| formula | symmetry | system | functional | remark | result |
|---|---|---|---|---|---|
| Au$_{3}$HfS$_{4}$ | P$\bar{4}$3m | - | r²SCAN | without LO-TO splitting | maximum zone-center phonon frequency (no LO-TO splitting) 340 cm⁻¹ |
| Hg$_{4}$MgSe$_{5}$ | I$\bar{4}$ | - | MACE-MPA-0 (machine-learned potential) | - | bulk modulus B$_{0}$ 39 GPa |
| ScHfTi2C4 | P2/m | - | WC | - | calculated energy band gap 0.00 eV |
| Al$_{3}$In$_{2}$As$_{2}$Sb$_{3}$ | R3m | - | GGA-PBEsol | without LO-TO splitting | maximum zone-center phonon frequency (no LO-TO splitting) 353 cm⁻¹ |
| beta-KrF$_{2}$ | P4$_{2}$/mnm | at 2 GPa | HSE06 | - | calculated energy band gap 4.59 eV |
| Ir2MgAl | P4/mmm | - | r²SCAN | without LO-TO splitting | maximum zone-center phonon frequency (no LO-TO splitting) 392 cm⁻¹ |
| Sc$_{8}$S$_{5}$O$_{7}$ | C2 | - | HSE06 | - | calculated minimum vertical band gap 2.820 eV |
| Ga$_{2}$PdPtTi$_{2}$ | P$\bar{6}$m2 | at 12 GPa | HSE06 | - | minimum optical phonon frequency ω$_{min}$ at the Γ point (imaginary modes negative) 60.49 cm⁻¹ |
| TaCuGeSi | P4/nmm | - | SevenNet-l3i5 (machine-learned potential) | - | elastic modulus C$_{44}$ 77.08 GPa; polycrystalline Poisson's ratio ν (Hill average) 0.337; aggregate compressional wave velocity V$_{P}$ 5.054 km s⁻¹; transverse acoustic velocity v$_{T}$ in polycrystalline form 2.504 km s⁻¹; Debye temperature from elastic wave velocities 341.9 K |
| InRb$_{2}$KCl$_{6}$ | R$\bar{3}$ | - | MGGAC | - | electron band mass 0.80 m_e |
| BiY$_{6}$O$_{12}$ | R$\bar{3}$ | -4.5% equibiaxial strain in (11$\bar{2}$0), other strain components zero | r²SCAN | - | D(E) averaged from about 0.4 eV below to about 0.4 eV above E$_{F}$ 0.478 states/eV per atom; energy difference ΔE with respect to the unstrained lattice 67.74 meV/atom; direction-averaged in-plane stress σ$_{ip}$ (positive for tension) -19.11 GPa |
| NbLiO$_{2}$ | P6$_{3}$/mmc | +1% equibiaxial strain in (10$\bar{1}$0) | GGA-PBEsol | without LO-TO splitting | maximum zone-center phonon frequency (no LO-TO splitting) 696 cm⁻¹ |